{"formula": "HfTiNi4", "sg": "F-43m", "case": "neutral Ni vacancy, 24-atom cell", "xc": "PBEsol", "near-Fermi-level density of states (DOS, window half-width ≈ 0.4 eV) [states/eV per atom]": 1.106}
{"formula": "TaNb9", "sg": "P4/mmm", "case": "(101) surface, 9.6 Å film", "xc": "r2SCAN+D3(BJ)", "near-Fermi-level density of states (DOS, window half-width ≈ 0.2 eV) [states/eV per atom]": 1.060}
{"formula": "Sr2SiO4(010) surface", "sg": "P21/m, No. 11", "case": "14.2 Å thick film", "xc": "rigid-ion Morse (force field)", "surface energy γ [J/m²]": 0.6}
{"formula": "Ni3Au4", "sg": "I4/mmm, No. 139", "case": "neutral interstitial H atom, cell size N_atoms = 35", "xc": "r2SCAN+rVV10", "near-Fermi-level density of states (DOS, window half-width ≈ 0.4 eV) [states/eV per atom]": 0.760, "spin polarization P close to the Fermi level [%]": -49.79, "total spin magnetic moment of the cell [Bohr magnetons]": 8.24, "maximum atom-resolved spin moment [Bohr magnetons]": 0.763}
{"formula": "CdO", "sg": "P3m1, No. 156", "case": "substitutional Zn impurity at the Cd site (site 2 of 6), substitution level 1/24", "xc": "BEEF-vdW", "remark": "doubtful: it includes the strain energy of another functional's geometry", "substitution energy E_sub [eV]": -0.7}
{"formula": "Nb5Se4", "sg": "I4/m, No. 87", "case": "substitutional Ga impurity at the Nb site (7-fold site), substitution level 1/15", "xc": "r2SCAN+D3(BJ)-ATM", "near-Fermi-level density of states (DOS, window half-width ≈ 0.4 eV) [states/eV per atom]": 0.484}
{"formula": "Ti7AgC8", "sg": "P4/mmm", "case": "far pair", "xc": "PET-MAD-S 1.6 (machine-learned potential)", "defect–defect interaction energy (negative if attractive) [eV]": -0.430}
{"formula": "ZrRuAl(10-10) surface", "sg": "P-62m, No. 189", "case": "8.4 Å thick film", "xc": "r2SCAN", "remark": "doubtful", "near-Fermi-level density of states (DOS, window half-width ≈ 0.2 eV) [states/eV per atom]": 0.403}
{"formula": "Ir5Al", "sg": "Cmmm, No. 65", "case": "substitutional Fe impurity at the Ir site (site 1 of 3), substitution level 1/30", "xc": "PBEsol", "substitution energy E_sub [eV]": 0.3}
{"formula": "K3NaZn2Sn2", "sg": "Pm", "case": "neutral H interstitial, 32-atom cell", "xc": "r2SCAN", "theoretical max. energy gap near EF [eV]": 0.343, "theoretical occupied-unoccupied gap [eV]": 0.000}
{"formula": "2H-MoSe2", "sg": "P63/mmc, No. 194", "case": "substitutional Ga impurity at the Mo site, substitution level 1/8", "xc": "rVV10", "remark": "doubtful", "total spin magnetic moment of the cell [Bohr magnetons]": 0.256, "maximum atom-resolved spin moment [Bohr magnetons]": 0.054}
{"formula": "α-GeTe", "case": "substitutional In impurity at the Ge site, substitution level 1/27", "xc": "r2SCAN", "length of lattice vector a [Å]": 4.186, "ΔV_atom/V_atom [%]": 0.232}